## W2HfTiO8 (Cmm2)
PET-OMat-S (machine-learned potential) results
remark: doubtful: it relaxed to a cell whose proportions differ from the given one's by over 8%
maximum phonon frequency at Γ (simulation cell): 747.2 cm⁻¹
mixing enthalpy with respect to P-421m WTiO4 and P-421m WHfO4: 4.822 meV/atom